First-principles data

PBEsol gives the band of the bend of OH bonded to Ge (one mode per cell) at the reacting site before the step Ge-O-H* + Hf(NMe2)4 → Ge-O-Hf(NMe2)3* + HNMe2 (earlier: GeCl4 binds at O-H and loses Cl as HCl, then H2O replaces the grafted group's Cl with OH, releasing HCl (three times)) on α-cristobalite SiO2(101) with 4.9 single silanols per nm² (1.6 nm² cell) (remark: not checked against measurements; rough, from few k-points) an in-plane IR intensity per cell (x + y) of 88 km/mol.
PBEsol predicts that the band of the symmetric Si-O stretch of O bonded to two Si (mixed with the symmetric Si-C stretch of CH3 bonded to Si; one mode per cell) at the reacting site after the step O-H* + SiMe3(NMe2) → O-SiMe3* + HNMe2 on Si(100)-2×1 saturated with one OH and one H per dimer (OH groups aligned on one side of the row) (cell area 1.2 nm²) (remark: not checked against measurements; the product may have lower forms) has an infrared intensity per cell for polarization perpendicular to the surface of 0.3 km/mol.